Compound; Symmetry; System; Theory; Remark; Result
gas-phase dissociation Rh(Me-amd)2 → Rh(Me-amd) + Me-amd; -; Me-amd: N,N'-dimethylacetamidinato; ωB97M-V//ωB97X-D3(BJ); "not checked against measurements; a ground state's spin is unsure"; BDE at 0 K 3.86 eV
zinc-blende GaP; F-43m; Zr-for-Ga substitution, q = +1; DFT (PBEsol); from a small supercell, whose images affect the defect strongly; on-site IFC of Zr (isotropic) 13.7 eV/Å²
P42/nmc-phase Hf0.5Zr0.5O2 with 3.12% Mg cation substitution, charge-compensated by vacancies on 1.56% of O sites, plus uncompensated vacancies on another 3.12% of O sites; -; no applied stress, one SQS realization with cell contents Zr16Hf15MgO61; DFT (PBEsol); "not checked against measurements; the tetragonal cell is distorted, and is tetragonal only on average"; "min(apc, bpc, cpc) 5.063 Å; intermediate-length cell edge in the pseudocubic setting 5.075 Å; longest pseudocubic axis 5.141 Å"
dissociation of adsorbed MoF6 into adsorbed MoF5 and F on H-precovered Mo(110) (5.3 H atoms per nm²); -; supercell area of 1.12 nm²; r2SCAN+rVV10//rev-vdW-DF2; "the same calculation in rev-vdW-DF2 missed its lab check on clean surfaces' barriers; any barrier to entering the layer is left out; DFT didn't follow the whole path; the saddle is mainly another motion than the bond's breaking; further bonds break past the saddle"; transition-state energy relative to the gas-phase reactant -2.93 eV
bilayer of MoSSe (Se-Mo-S from the bottom) on MoSSe (S-Mo-Se from the bottom) in AbA CbC stacking; -; site letters run upward through the stack, cations lowercase and anions uppercase; rev-vdW-DF2 with spin-orbit coupling; not checked against measurements; "zone-center VBM energy with the top-side vacuum level set to zero -6.102 eV; layer-projected weight of the valence band maximum (VBM) on layer 1 from the bottom 50 %; layer-projected weight of the valence band maximum (VBM) on layer 2 from the bottom 50 %; E_CBM(0.55 Γ→K) − E_vac (top side) -4.760 eV; wavefunction weight on layer 1 from the bottom at the conduction band edge Ec 50 %; wavefunction weight on layer 2 from the bottom at the conduction band edge Ec 50 %"
free-standing (011) slab of polar orthorhombic (Pca21) HfO2 with 8 cation layers; -; polar along c, 1 × (2 N in place of 3 O) on each face of the 37 Å² cell; HSE06 on r2SCAN+rVV10 geometries; not checked against measurements; "energy of the uncleaved crystal above the bulk monoclinic phase (space group P21/c) 72.4 meV per cation; vacuum level (VL) offset of the +P face with respect to the −P face -1.25 eV"
Se on Sn's site in free-standing monolayer SnSe (puckered); -; -; HSE06 hybrid DFT; "one charge is never the lowest in HSE06 (negative U); such values missed their lab check"; "(+/2+) thermodynamic transition level above the valence band edge 0.06 eV; (+/2+) thermodynamic transition level below the conduction band edge 1.54 eV; ε(+2/+1) vs. vacuum -4.71 eV"
short-circuited Pt(111)/wurtzite Al0.67Sc0.33N(0001)/Pt(111) capacitor; -; 8 cation planes thick, ordered alloy with zigzag chains of the rarer cation, fcc Pt strained to fit the film, abrupt single-domain model, with 2/3 N added for each outermost cation at its top interface, polarized away from the top interface, at the interface that the polarization points toward; r2SCAN+rVV10; "not checked against measurements; an electrode reconstructed"; "height of the first electrode layer above the film's outermost cations 2.41 Å; out-of-plane buckling of the electrode's atomic layer adjacent to the film 0.12 Å; QTAIM charge per unit area on the closer half of the electrode -5.19 e/nm²; mean Bader charge q_Bader of the film's outermost N -2.17 e; largest outward offset of the film's N from its terminal cation layer -0.42 Å"
a-InGaO (In:Ga = 2:1); -; 48 In atoms, defect-free quenched configuration #1; r2SCAN meta-GGA; "not checked against measurements; a learned potential made the glass"; "rms deviation of per-atom initial-state In 1s shifts from their mean 0.28 eV; minimum initial-state In 1s binding energy shift relative to the mean -0.67 eV; largest upward shift of the In 1s core-level binding energy from its site-averaged value (initial-state model) 0.64 eV"
one Pb atom on free-standing monolayer 1H-WS2 with one S vacancy in the upper face; -; where it lands from below; r2SCAN+rVV10; this method missed its lab check; out-of-plane position relative to the sheet center plane -3.82 Å
gas-phase abstraction Ru(dmpd)2 + H → Ru(CH3C(CH2)CHC(CH2)CH2)(dmpd) + H2; -; dmpd: 2,4-dimethylpentadienyl; PBE0-D3(BJ)//ωB97X-D3(BJ); the same calculation in ωB97M-V missed its lab check on activation energies; Δ‡H at 298 K (doublet PES, referenced to separated reactants) 18.4 kJ mol⁻¹
bare monoclinic ZrO2(-111); -; ordered monolayer of the carboxylic acid C13H26O2 (R-COOH → RCOO* + H*, R = dodecyl, H* on a surface anion), 2.25 molecules per nm², 1 per cell; BEEF-vdW on rev-vdW-DF2 geometries; "this kind of calculation missed its lab check; such changes were mostly too negative"; ΔΦ (vacuum level shift, no band bending) -0.63 eV
SrHfO3 with the perovskite structure; -; (110)-oriented film under +2% biaxial strain, Pnma phase, pseudocubic axes with a ≤ b, single domain, constant strain, T = 0 K; DFT (PBEsol); not checked against measurements; "minimum eigenvalue of the total (electronic + ionic) dielectric tensor 29.2; intermediate principal static relative permittivity 32.8; static relative permittivity εr (maximum principal value) 44.4"
third intermediate in the aqueous cleavage of the Si-O bond of Si(OH)3-OSn(OH)3 (a cluster model of a silicate of Sn) by HF2⁻; -; "3 further explicit waters, etchant at 1 mol/L, associative path; at this point: adduct"; ωB97M-V/SMD//B3LYP-D4; -; "bond order (Wiberg) of the Si–O linkage to the departing fragment 0.41; partial charge on the central Si from IAO population analysis 1.91 e; IAO partial charge of the leaving oxygen atom -0.85 e; WBI(Si–F, new bond) 0.50"
Si-I; -; Ga-C pair (Ga(Si)–C(i)), total spin moment of 1 μB in the 0 charge state and 0 μB in the -1 charge state, with a metastable structure in the 0 charge state; HSE06 hybrid DFT; -; "(−/0) thermodynamic transition level above the valence band edge 0.67 eV; (−/0) thermodynamic transition level below the conduction band edge 0.47 eV"
single CH4 molecule on a pristine freestanding hexagonal SiO2 bilayer; -; in its well within the opening; HSE06-D3(BJ) on r2SCAN+rVV10 geometries; -; calculated gap between the highest occupied and lowest unoccupied states at Γ for a sheet supercell of 84 atoms 7.43 eV
orthorhombic Ca2InN; Cmcm; r²SCAN geometry, a < c < b setting; LAK + Boltzmann transport with a constant mean free path; "the same calculation in r2SCAN missed its lab check; so anisotropic that a polycrystal's value can lie far from the mean; numerically unsure, as it hardly conducts in one direction"; "295 K ordinary Hall coeff. (low field, B along a, − for electrons, + for holes) 9.98 ×10⁻¹⁰ m³/C; 295 K ordinary Hall coeff. (low field, B along b, − for electrons, + for holes) 7.58 ×10⁻¹⁰ m³/C; ordinary part of the weak-field Hall coefficient at 295 K for H//c (RH < 0 if electron-like) 21.3 ×10⁻¹⁰ m³/C; ordinary Hall coefficient R0 in the weak-field limit at 295 K, averaged over directions (negative for electron-like carriers) 13.0 ×10⁻¹⁰ m³/C"
gas-phase EI fragmentation pathway IrOCl + e⁻ → IrCl + O⁺ + 2e⁻; -; -; ωB97M-V//ωB97X-D3(BJ); not checked against measurements; Eth (thermochemical, 0 K) 18.72 eV
amorphous InGaZnO4 with a low mass density of 4.75 g cm⁻³; -; nearest metal to an H on metal at an O vacancy holding one H (charge +1); HSE06 ΔSCF on r2SCAN geometries; "not checked against measurements; a learned potential made the glass; without the cell's charged background, about 0.2 eV higher per unit of positive charge; some sites include a lasting rearrangement of the glass"; "Ga 2p core-level shift (CLS) averaged over 12 Ga sites and referenced to the mean Ga binding energy in the defect-free film 0.39 eV; minimum Ga 2p core-level shift (CLS) across 12 Ga sites, referenced to the mean Ga binding energy in the defect-free film -0.12 eV; shift in Ga 2p core-electron binding energy (ΔCEBE) from the Ga average of the film without defects, maximum of 12 gallium sites 1.01 eV; In 3d core-level shift (CLS) averaged over 7 In sites and referenced to the mean In binding energy in the defect-free film 0.25 eV; minimum In 3d core-level shift (CLS) across 7 In sites, referenced to the mean In binding energy in the defect-free film -0.05 eV; shift in In 3d core-electron binding energy (ΔCEBE) from the In average of the film without defects, maximum of 7 indium sites 0.53 eV"
In2O3 in the amorphous phase; -; "In atom (neighbours O at 2.09, 2.14, 2.15 and 2.23 Å; nearest metal In at 3.17 Å; 1.87 Å from the defect) with the most spin in its sphere at an O vacancy (charge +1; the missing O was bonded to 3 In; nearest metals In at 1.9 Å, In at 2.0 Å, In at 2.9 Å, In at 3.6 Å and In at 3.7 Å)"; LAK on r2SCAN geometries; "a learned potential made the glass; it may ionize in a larger cell; this form is never the stable one in HSE06"; "s-projected atomic spin population (PAW sphere) 0.080 electrons; p contribution to the atom's net spin in its projector augmented-wave (PAW) sphere 0.055 electrons; d contribution to the atomic spin moment inside the PAW sphere 0.004 electrons"
protolytic equilibrium [Al(C6H5O7)(H2O)3] ⇌ [Al(C6H5O7)(OH)(H2O)2]⁻ + H⁺ in aqueous medium; -; ligand, in any protonation state: citrate; DLPNO-CCSD(T)/CBS//B3LYP-D4 plus ωB97M-V/SMD solvation with no outer waters and a literature proton hydration energy; "the same calculation in ωB97M-V/SMD missed its lab check; the method's mean absolute error on like measurements is 4.4 log units"; dissociation constant (pKa, 25 °C) 5.3
CH3C(C)C(C)CH* dissociation into CH3CC* and CHCC* on Ru(10-11); -; -; harmonic transition-state theory on rev-vdW-DF2; this method missed its lab check on barriers; "lg(k_fwd/s⁻¹) at 200 °C 5.1; lg(k_fwd/s⁻¹) at 300 °C 6.6; lg(k_fwd/s⁻¹) at 400 °C 7.6; log₁₀(k_−1/s⁻¹), reverse step, per site with θ = 1 for each reacting adsorbate, T = 300 °C 2.1"
a-InGaO (In:Ga = 1:2); -; "Ga atom (bonded to 5 O; 2.69 Å from the defect) at interstitial H (charge -1; as H on metal; nearest metals In at 1.9 Å, In at 1.9 Å, Ga at 2.7 Å, Ga at 2.8 Å and Ga at 3.3 Å)"; r2SCAN meta-GGA; "not checked against measurements; a learned potential made the glass; usually not the lowest form at this charge; without the cell's charged background, about 0.2 eV higher per unit of positive charge; with the core hole its sign may differ"; "Ga 1s binding energy shift in the initial-state approximation, relative to the Ga mean in the pristine film 0.05 eV; defect-induced initial-state shift in the Ga 1s binding energy of the same atom 0.22 eV"
Li/Sc co-doped zinc-blende ZnO (25% Li and 25% Sc, as fractions of cation sites); -; no applied stress, one SQS realization with cell contents Zn24Li12Sc12O48; r2SCAN+rVV10; -; unit-cell volume per cation site 23.86 Å3
Σ3 (55-1)/(117)[1-10] asymmetric tilt grain boundary in fcc Ag; -; -; r2SCAN meta-GGA; "not checked against measurements; a lower structure may exist"; work of separation 1.81 J/m^2
gas-phase dissociation RhMeCl2 → RhMeCl + Cl; -; -; r2SCAN-D4//ωB97X-D3(BJ); "not checked against measurements; a ground state's spin is unsure"; BDE at 0 K 3.38 eV
gaseous GeCl4(NH3)⁺; -; doublet, in loosely held pieces, cation of: amminetetrachlorogermanium; ωB97X-D3(BJ); DFT may falsely share the charge between the ion's pieces; zero-point vibrational energy (ZPVE) 1.163 eV
amorphous In-Ga-Zn oxide (In:Ga:Zn = 2:1:1); -; "Zn atom (bonded to 4 O; to 5 O without the defect; 1.96 Å from the defect) at an O vacancy holding one H (charge +1; as H on metal; the missing O was bonded to 1 In, 1 Ga and 2 Zn; nearest metals In at 1.9 Å, Zn at 2.0 Å, Zn at 2.1 Å, Ga at 2.2 Å and Ga at 3.6 Å)"; HSE06 on r2SCAN geometries; "such values missed their lab check; a learned potential made the glass"; nuclear quadrupole coupling constant C_Q of ⁶⁷Zn 27.9 MHz
(100)-oriented Si0.5Ge0.5 in the 2×1 dimer reconstruction with one chemisorbed H at every dimer atom; -; "C atom (in C2H6Al; bonded to 3 H and Al; one of 2 alike) of reacted AlMe3 (split into C2H6Al (on Ge) and CH3 (on Si)), θ = 0.82 nm⁻²"; r2SCAN ΔSCF on r2SCAN+rVV10 geometries; "its lab check passed, but had no case like this; one random arrangement of the alloy; other products may be lower"; C 1s XPS binding energy referred to the vacuum level of the surface before adsorption and calibrated to a single measured peak 288.11 eV
wurtzite-type Al0.67Sc0.33N with yttrium substituted on 8.33% of the cation sites; -; (0001) film, εxx = εyy = -3%, single SQS cell (Al28Sc16Y4N48), single ferroelectric domain; r2SCAN meta-GGA; not checked against measurements; "e33 1.66 C m⁻²; e31 -0.69 C m⁻²; e15 -0.52 C m⁻²; e31,f piezoelectric coefficient of a substrate-clamped film -1.51 C m⁻²"
AlN glass; -; one Ne atom, site of lowest insertion energy in one supercell, nearest atom of the unperturbed glass 2.34 Å from its center, tightest contact Ne–Al 2.41 Å, thermal motion neglected; r2SCAN+rVV10; a learned potential made the glass; "q_Bader(Ne) -0.10 e; maximum atomic displacement of the glass 0.15 Å; strain energy of the glass network 0.12 eV"
one iron atom on a suspended hexagonal BN single layer containing a double vacancy; -; where the adatom comes to rest; r2SCAN+rVV10; this method missed its lab check; magnitude of z relative to the sheet midplane 0.61 Å